First-principles data

Compound & Symmetry & System & Method & Remark & Result & experiment \\
\hline
RbKNaTaSe4 & I-4 & - & r²SCAN+D3(BJ)-ATM & - & mean electronic dielectric constant ε∞ 3.799; long-wavelength index of refraction (isotropic average) 1.949; Δn (ne − no) -0.018 & - \\
In3GaTeSeS2 & Pm & - & EV93 & - & mean electronic dielectric constant ε∞ 9.464; long-wavelength index of refraction (isotropic average) 3.076 & - \\
CsAgH2I4 & I422 & - & PBEsol & doubtful & mean electronic dielectric constant ε∞ 5.369; long-wavelength index of refraction (isotropic average) 2.317 & - \\
BeMg2ZnTe4 & P-42m & - & r²SCAN+D3(BJ)-ATM & - & mean electronic dielectric constant ε∞ 6.110; long-wavelength index of refraction (isotropic average) 2.472; Δn (ne − no) -0.027 & - \\
Ca3TaN3 & Cmcm & - & LDA & doubtful & mean electronic dielectric constant ε∞ 11.47; long-wavelength index of refraction (isotropic average) 3.387 & - \\
MgTiIrIn & F-43m & - & N12 & doubtful & mean electronic dielectric constant ε∞ 22.47; long-wavelength index of refraction (isotropic average) 4.740 & - \\
AgAlSnTe4 & I-4 & - & r2SCAN & doubtful & mean electronic dielectric constant ε∞ 9.337; long-wavelength index of refraction (isotropic average) 3.056 & - \\
Rb4SeTe & R-3m & - & HLE16 & - & mean electronic dielectric constant ε∞ 2.686; long-wavelength index of refraction (isotropic average) 1.639 & - \\
HgBe4S5 & I-4m2 & -1% uniaxial strain along [110] & r²SCAN+D4 & - & mean electronic dielectric constant ε∞ 5.671; long-wavelength index of refraction (isotropic average) 2.381 & - \\
Zn2GeSe4 & I-42m & - & PBEsol & - & mean electronic dielectric constant ε∞ 8.050; long-wavelength index of refraction (isotropic average) 2.837 & - \\
MgInAlSe4 & I-4 & - & PBEsol & - & mean electronic dielectric constant ε∞ 6.238; long-wavelength index of refraction (isotropic average) 2.498; Δn (ne − no) 0.038 & - \\
In7AlP8 & F-43m & - & PBEsol & doubtful & mean electronic dielectric constant ε∞ 10.83; directionally averaged lattice thermal conductivity κL at room temperature 33.35 W/mK; mean κ_lat of the monoisotopic crystal at room temperature 33.55 W/mK; long-wavelength index of refraction (isotropic average) 3.291 & - \\
BiCuO2 & P63/mmc & - & HLE16 & - & mean electronic dielectric constant ε∞ 4.770; long-wavelength index of refraction (isotropic average) 2.184 & - \\
CsNa2SbSe2S2 & Fmm2 & - & LDA & - & mean electronic dielectric constant ε∞ 4.373; long-wavelength index of refraction (isotropic average) 2.091 & - \\
BaCl2 & P-62m & - & PBEsol & - & mean electronic dielectric constant ε∞ 3.415; long-wavelength index of refraction (isotropic average) 1.848; Δn (ne − no) -0.024 & BaCl2 (monoclinic): refractive index = 1.7361 (single value) \\
SrZnNBr & R-3m & - & r²SCAN+D3(BJ) & - & mean electronic dielectric constant ε∞ 5.870; long-wavelength index of refraction (isotropic average) 2.423 & - \\